DFT results

LAK on r2SCAN geometries run on amorphous InGaZnO4 of low density (5.53 g/cm³), O atom (neighbours Ga at 1.80 Å (which has 4 O), Zn at 1.98 Å (4 O), In at 2.06 Å (3 O); 1.76 Å from the defect) at an O vacancy (charge +1; the missing O was bonded to 3 In and 1 Ga; nearest metals Ga at 2.2 Å, In at 2.3 Å, In at 2.4 Å, In at 2.8 Å and In at 3.0 Å) (remark: not checked against measurements; a learned potential made the glass; this form is never the stable one in HSE06) finished: Fermi contact coupling A_iso of ¹⁷O = -33.8 MHz, principal ¹⁷O HFCC (smallest in magnitude) = -21.8 MHz, intermediate-magnitude principal value of the ¹⁷O hyperfine tensor = -22.1 MHz, oxygen-17 principal hyperfine parameter A of largest magnitude = -57.5 MHz